DFT results

bare Si(100), with buckled dimers (p(2×2)), Cl atom (bonded to Si of the surface) of reacted HCl (split into Cl (on Si) and H (on Si)), coverage 0.85 per nm²
functional: HSE06 ΔSCF on r2SCAN+rVV10 geometries
remark: other products may be lower
Cl 2p3/2 core-level binding energy (CLBE, from the surface's pre-adsorption vacuum level, aligned to one measured peak): 203.95 eV